Calculated properties

Calculations on TiCrAl₆ (P4/mmm, tetragonal) with r2SCAN yield an average QTAIM atomic volume of Ti of 12.2 Å3, an average QTAIM atomic volume of Cr of 14.9 Å3 and an average QTAIM atomic volume of Al of 15.8 Å3. Calculations on Ca₆MnO₈ (Fm-3m, cubic) with r²SCAN+U yield an average QTAIM atomic volume of Ca of 11.8 Å3, an average QTAIM atomic volume of Mn of 7.1 Å3 and an average QTAIM atomic volume of O of 15.9 Å3.